DFT results

Compound & Space group & System & Method & Result \\
\hline
PbCN2 & C2/m & - & r2SCAN+rVV10 & energy of formation 0.04 eV/atom \\
Na2Sn2O3 & I213 & compare: mixture & RPBE & band gap in RPBE 0.73 eV \\
Co2ThH6 & P6/mmm & - & PBEsol & density 8.59 g/cm³; states at Fermi level 0.28 per eV per atom \\
MgSr7 & P4/mmm & - & r2SCAN & density 2.55 g/cm³; cohesive energy 1.78 eV/atom; states at Fermi level 1.52 per eV per atom \\
NaBBr4 & P21/m & - & r2SCAN+rVV10 & density 3.43 g/cm³; energy above competing phases 15 meV/atom; cohesive energy 3.18 eV/atom \\
pyrite-type PtP2 & - & - & r2SCAN & electronic permittivity 17.25; lowest optical vibration at Γ 129 cm⁻¹; highest vibration at Γ, with the longitudinal shift 508 cm⁻¹ \\
Mg3LiKO4 & Cm & - & r2SCAN & energy of formation -2.46 eV/atom \\
Cd3Mg3ScLu & Pmm2 & - & r2SCAN & energy of formation -0.22 eV/atom \\